Calculated properties

Q: What does HSE06 give for the sodium silver bismuth oxide NaAg₂BiO₄ in No. 129?
A: The calculated electronic band gap is 0.00 eV.

Task: estimate the r2SCAN+U+rVV10 result for the thallium iron bromide TlFe₂Br₆ in No. 5.
Answer: average Tl Bader charge 0.72 e, average Fe Bader charge 1.30 e and average Br Bader charge -0.55 e